compound, system, method, remark, result
gaseous In(CH2Ph)Cl2, -, PBE0-D3(BJ), -, "dipole moment of the molecule, μ 3.80 D; E(HOMO) -7.03 eV; calculated energy difference between the LUMO and the HOMO 5.03 eV; zero-point vibrational correction 316.3 kJ mol⁻¹; S°(298 K) 454 J/(mol K); harmonic frequency of the strongest IR band 365 cm-1"
pair of neutral Mn and Ag atoms in vacuum, "lowest-energy state found, μ > 0 for Ag(δ+) polarity", scalar-relativistic r2SCAN, -, electric dipole moment μ(r = 1.2 Å) -0.47 D; electric dipole moment μ(r = 1.3 Å) -0.24 D; electric dipole moment μ(r = 1.4 Å) -0.61 D; electric dipole moment μ(r = 1.5 Å) -0.14 D; electric dipole moment μ(r = 1.6 Å) -0.33 D; electric dipole moment μ(r = 1.8 Å) -0.64 D
gaseous RhOCl3, -, ωB97X-D3(BJ), -, μ_tot 0.66 D
gaseous [BeCl2]2, -, PBE0-D3(BJ), -, "dipole moment of the molecule, μ 0.00 D; E(HOMO) -9.09 eV; calculated energy difference between the LUMO and the HOMO 8.37 eV; zero-point vibrational correction 28.3 kJ mol⁻¹; S°(298 K) 363 J/(mol K); harmonic frequency of the strongest IR band 885 cm-1"
gaseous Co(CO)(NO)(PF3), name: carbonyl(nitrosyl)(trifluorophosphine)cobalt, ωB97M-V without VV10//ωB97X-D3(BJ), spin-contaminated, μ_tot 1.89 D
gaseous [BH2Br]2, -, PBE0-D3(BJ), -, "dipole moment of the molecule, μ 1.42 D; E(HOMO) -8.30 eV; calculated energy difference between the LUMO and the HOMO 6.91 eV; zero-point vibrational correction 126.9 kJ mol⁻¹; S°(298 K) 322 J/(mol K); harmonic frequency of the strongest IR band 1640 cm-1"
gaseous Hf(NH2NH)I3, -, ωB97X-D3(BJ), -, μ_tot 5.28 D
gaseous Te(iBu)2, -, PBE0-D3(BJ), -, "dipole moment of the molecule, μ 1.60 D; E(HOMO) -5.62 eV; calculated energy difference between the LUMO and the HOMO 5.26 eV; zero-point vibrational correction 640.4 kJ mol⁻¹; S°(298 K) 473 J/(mol K); harmonic frequency of the strongest IR band 3120 cm-1"
pair of neutral Mn and Mo atoms in vacuum, "lowest-energy state found, μ > 0 for Mo(δ+) polarity", scalar-relativistic r2SCAN, -, electric dipole moment μ(r = 0.25 Å) 1.38 D; electric dipole moment μ(r = 0.3 Å) 3.51 D; electric dipole moment μ(r = 0.35 Å) 2.42 D; electric dipole moment μ(r = 0.4 Å) 0.92 D; electric dipole moment μ(r = 0.45 Å) -0.42 D; electric dipole moment μ(r = 0.5 Å) -1.47 D
pair of neutral O and Xe atoms in vacuum, "lowest-energy state found, μ > 0 for Xe(δ+) polarity", scalar-relativistic r2SCAN, -, electric dipole moment μ(r = 1.1 Å) -0.50 D; electric dipole moment μ(r = 1.2 Å) 0.29 D; electric dipole moment μ(r = 1.3 Å) 1.04 D; electric dipole moment μ(r = 1.4 Å) 1.72 D; electric dipole moment μ(r = 1.5 Å) 2.31 D; electric dipole moment μ(r = 1.6 Å) 2.81 D
gaseous Hf(NH2)I3, -, ωB97X-D3(BJ), -, μ_tot 2.53 D
gaseous TeEtCl, -, PBE0-D3(BJ), -, "dipole moment of the molecule, μ 2.55 D; E(HOMO) -6.16 eV; calculated energy difference between the LUMO and the HOMO 3.99 eV; zero-point vibrational correction 174.4 kJ mol⁻¹; S°(298 K) 346 J/(mol K); harmonic frequency of the strongest IR band 1228 cm-1"